First-principles data

Ti8AlSb2 (titanium aluminum antimonide) (C2/m, #12), (001) face, thickness t = 12.7 Å by PBEsol → mean distance to the nearest neighbour 2.747 Å, distance between the film's outermost nuclei 11.47 Å, shortest distance between two atoms 2.672 Å
YSc2GaN (yttrium scandium gallium nitride) (P4/mmm, #123), neutral O interstitial defect (O_i), simulation box of 30 atoms by r2SCAN → density of states within about 0.4 eV of the Fermi level 0.408 states/eV per atom
Li3TaNb2Co3Al3 (Cc, #9) by PET-OMat-S (machine-learned potential) → formation energy -0.17 eV/atom
Mo3Al2C (molybdenum aluminum carbide) (P4_132, #213), substitutional Ni on the Al site (Ni_Al), substitution level 1/8 by PBEsol → density of states within about 0.4 eV of the Fermi level 0.614 states/eV per atom
HfAg3S4 (hafnium silver sulfide) (P-43m, #215), neutral S-site vacancy (V_S), simulation box of 32 atoms by vdW-DF2 → density of states within about 0.4 eV of the Fermi level 0.530 states/eV per atom
UB2C (R-3m), N substituting for C, 1 in 6 by BEEF-vdW (remark: doubtful: it includes the strain energy of another functional's geometry) → substitution energy -0.95 eV
Be2PN3 (Cmc2_1, #36), substitutional Sn on the P site (Sn_P), substitution level 1/6 by HSE06 → calculated gap between filled and empty levels 0.000 eV
CdSiPAs (Cc, #9) by r2SCAN+D3(BJ) → calculated smallest direct gap 1.479 eV